Within r²SCAN+rVV10 shifted to the HSE06 gap, AsLa$_2$N [P2/c] is found to have a refractive index at 589 nm (nearly perpendicular to the ab plane) of 3.13, a refractive index at 589 nm (along b) of 3.51 and a refractive index at 589 nm (at 6° from a) of 3.68.
Within r2SCAN, AuGdIn [P$\bar{6}$2m] is found to have a states at Fermi level with spin-orbit coupling of 0.36 per eV per atom.
BaPdAg2 [Cmcm] was studied in r2SCAN, where its volume equals 25 Å³ per atom.
Within r2SCAN, N$_4$YZr$_4$ [I4/m] is found to have an elastic constant (C11) of 359 GPa, an elastic constant (C12) of 107 GPa, an elastic constant (C13) of 108 GPa, an elastic constant (C33) of 430 GPa, an elastic constant (C44) of 119 GPa and an elastic constant (C66) of 124 GPa.
Co$_3$Fe$_2$Ge [P$\bar{3}$m1] was studied in r2SCAN, where its electrons per atom (filled shells, Ge 4p) equals 3.4 and its band centre from the Fermi level (filled shells, Ge 4p) equals -5.00 eV.
Rb2Mo(IO3)6 [R-3] was studied in r²SCAN shifted to the HSE06 gap, where its refractive index at long wavelengths equals 2.04, its electronic permittivity equals 4.15, its refractive index at 589 nm equals 2.12, its birefringence at long wavelengths equals 0.010, its birefringence at 589 nm equals 0.025 and its onset of direct absorption at 1 per μm equals 2.65 eV.
double perovskite BaMn$_2$O$_6$Pr was studied in r²SCAN+U, where its shear modulus equals 106 GPa, its Young's modulus equals 265 GPa, its Poisson ratio equals 0.25, its density equals 6.77 g/cm³, its hydrostatic bulk modulus equals 177 GPa and its universal anisotropy index equals 0.09.
AsCrFe [P$\bar{6}$2m] was studied in r2SCAN, where its volume equals 15 Å³ per atom.
Within r2SCAN, Al$_4$NiPtSr$_2$ [Amm2] is found to have a resistivity times mean free path along worst axis of 21.9 ×10⁻¹⁶ Ω m².
Within r2SCAN, HfMo$_5$Nb$_4$ [P4/mmm] is found to have an absorption of a small sphere in water (400 to 700 nm) of 13 μm²/μm³ and an absorption of a small sphere in water (700 to 1350 nm) of 3.7 μm²/μm³.
Ag$_2$Cr$_2$O$_7$ [P$\bar{1}$] was studied in r2SCAN, where its electron effective mass equals 5.10 electron masses.
Within r2SCAN, Al$_3$B$_4$NpO$_{12}$ [C2] is found to have an electron mass (at 5° from c) of 12 m_e and an electron mass (at 5° from the normal to the bc plane) of 45 m_e.
Within r2SCAN, Au$_2$BaMg$_3$ [P6/mmm] is found to have a plasma frequency of 3.88 eV, a rms Fermi velocity of 5.58 ×10⁵ m/s, a resistivity times mean free path of 20.3 ×10⁻¹⁶ Ω m², a lowest plasma frequency of 2.94 eV, a highest plasma frequency of 5.28 eV and a resistivity times mean free path along best axis of 11.7 ×10⁻¹⁶ Ω m².
Ag$_2$IrLa$_5$ [Pbam] was studied in r2SCAN, where its volume equals 30 Å³ per atom.
Within r2SCAN, Ga$_4$LaSr [P6/mmm] is found to have a nearest neighbours (Ga–Ga) of 2.49 Å, a nearest neighbours (La–Ga) of 3.31 Å and a nearest neighbours (Sr–Ga) of 3.48 Å.
Within r2SCAN, CCr$_2$Zn [P6$_3$/mmc] is found to have a volume of 11 Å³ per atom.
Sn$_3$Zr$_2$ [C2/m] was studied in r2SCAN, where its permittivity at 633 nm (ε1) equals 5.0 and its permittivity at 633 nm (ε2) equals 29.
IrLaOP [P4/nmm] was studied in r2SCAN, where its colour CIELAB (L*) equals 64, its colour CIELAB (a*) equals -5, its colour CIELAB (b*) equals -6 and its colour CIELAB (C*) equals 8.
Within r2SCAN, Hf6Zr2N [Fm-3m] (remark: metallic, and in good metals electrons carry most of the heat) is found to have a bulk over shear modulus of 2.14, a longitudinal sound speed of 4.04 km/s, a transverse sound speed of 2.17 km/s, a mean sound speed of 2.42 km/s, a Debye temperature of 264 K and a minimum lattice thermal conductivity of 0.63 W/(m K).
Within r2SCAN, FeNaS$_3$Ti [P2$_1$/m] is found to have a mean Bader basin volume (Na) of 9.8 Å³, a mean Bader basin volume (Fe) of 11.5 Å³, a mean Bader basin volume (Ti) of 9.4 Å³ and a mean Bader basin volume (S) of 27.7 Å³.
GaPd$_2$SiY [P4/nmm] was studied in r2SCAN, where its states at the Fermi level per eV per atom of its element (Y 4d) equals 0.79, its states at the Fermi level per eV per atom of its element (Pd 4d) equals 0.28, its states at the Fermi level per eV per atom of its element (Ga 4s) equals 0.032, its states at the Fermi level per eV per atom of its element (Ga 4p) equals 0.46 and its states at the Fermi level per eV per atom of its element (Si 3p) equals 0.51.
Within r2SCAN, Bi$_2$MgO$_5$ [Cmcm] is found to have a mean Bader basin volume (Bi) of 16.2 Å³, a mean Bader basin volume (Mg) of 5.2 Å³ and a mean Bader basin volume (O) of 16.9 Å³.
Ni2Mn3V(PO4)6 [P1] was studied in r²SCAN+U, where its formation energy equals -2.2 eV per atom.
Within r2SCAN, MgSnTb [I4/mmm] is found to have a resistivity times mean free path along worst axis of 53.1 ×10⁻¹⁶ Ω m².